Simulation summary

tetragonal Au3Pd4Ta (No. 139); PET-OMat-S (machine-learned potential); incompressibility: 159 GPa
monoclinic Nb2V9 (No. 12), under an applied pressure of 6 GPa; SCAN; N(E) within ~0.4 eV of EF: 1.503 states/eV per atom
trigonal InScPo2 (No. 164); DFT-HSE06; N(E) within ~0.2 eV of EF: 0.087 states/eV per atom
InBi2 (P6/mmm), -0.8% uniaxial strain along [1-100]; SCAN; N(E) within ~0.2 eV of EF: 0.495 states/eV per atom